Simulation summary

At the r²SCAN on r²SCAN+rVV10 geometries level, one CO2 molecule in BPSG (Si$_{28}$B$_{6}$P$_{4}$O$_{75}$ model, Si:B:P = 14:3:2) (at the bottleneck in one glass model, encircled by 5 Si, 3 B, 1 P and 9 O atoms, centred 1.69 Å from the closest atom of the undistorted host, tightest contact 2.37 Å from guest C to host O) (remark: not checked against measurements; the glass is a bond-switching model) shows an E$_{a}$ for permeation (highest transition state on the easiest route through the glass vs. the free gas) of 1.61 eV and an energy barrier for diffusion along the easiest path through the glass (highest point minus lowest-energy site) of 1.75 eV.
At the PBE0-D3(BJ) level, gaseous Ir(iPr-amd)(CO)2 (iPr-amd: N,N'-diisopropylacetamidinato) shows a permanent electric dipole moment of 5.12 D, a HOMO energy level of -5.89 eV, a calculated ΔE$_{HOMO}$-LUMO of 4.55 eV, an E$_{ZPVE}$ of 688.9 kJ/mol, a standard molar entropy at 298 K of 590 J/(mol K) and a harmonic wavenumber of the most intense infrared absorption of 2075 cm⁻¹.